DFT results

## FeIr6Cu (P4/mmm), -2.4% uniaxial strain along [110]
DFT-LDA results
density of states within about 0.2 eV of the Fermi level: 1.292 states/eV per atom
largest spin moment on one atom: 0.001 μB